r2SCAN+SOC gives holes in Au2O(SeO3)2 (Pba2) (remark: The undoped crystal's own electrons and holes change the coefficient by 10 μV/K or more up to 10¹⁸ per cm³ at 900 K, and the second set's often at heavier doping and lower temperature too. Those values hang on the gap, and on giving electrons and holes the same relaxation time. r2SCAN usually makes a gap too narrow. HSE06 gives these bands a gap of 3.03 eV; The holes are so heavy that they may hop rather than move in bands, which the calculation assumes) a Seebeck coefficient at 600 K and a carrier concentration of 1e+18 cm⁻³ of 816 μV K⁻¹, a Seebeck coefficient at 600 K and a carrier concentration of 1e+19 cm⁻³ of 617 μV K⁻¹, a Seebeck coefficient at 600 K and a carrier concentration of 1e+20 cm⁻³ of 418 μV K⁻¹ and a Seebeck coefficient at 600 K and a carrier concentration of 1e+21 cm⁻³ of 215 μV K⁻¹.